[ωB97M-V//ωB97X-D3(BJ)] gaseous Cu(CO), name: carbonylcopper: copper 4s content of the orbital vacated by vertical electron removal = 62 %, carbon 2p content of the orbital vacated by vertical electron removal = 10 %, carbon 2s content of the orbital vacated by vertical electron removal = 8 %, oxygen 2p content of the orbital vacated by vertical electron removal = 5 %, fraction of the orbital vacated by vertical ionization not spanned by the occupied free-atom shells = 13 %, r_rms (ionized orbital, vertical ionization) = 1.9 angstrom